wurtzite ZnO [P63mc], N on O's site next to a vacancy of O, charge 0, spin 1/2, about Cs symmetry, nucleus: Zn with 3 O at 1.94 to 1.95 Å, with the most spin, mean of 2 alike by PBEsol on HSE06 geometries (remark: this charge is never the stable one) → eQV_zz/h (⁶⁷Zn) 40.0 MHz, Voronoi atomic spin population ρ 0.142 electrons
InGaZnO4 [P2/m], Zn on Ga's site next to Zn on Ga's site, Ga and Zn ordered in rows, charge 0, spin 1, about C2h symmetry, nucleus: Zn with 4 O at 1.93 to 2.01 Å, part of the defect, 2.01 Å from the atom with the most spin, mean of 2 alike by PBEsol on HSE06 geometries (remark: a mean over unlike nuclei or directions; not a gapped ground state in this method; the sign means little, as η is near 1) → eQV_zz/h (⁶⁷Zn) 11.8 MHz